Zn$_3$CuMg in P3$_1$; r²SCAN; mean atomic volume 14.6 Å^3/atom
Ti$_2$BiO$_6$ in P$\bar{1}$; r²SCAN+rVV10; mean atomic volume 12.3 Å^3/atom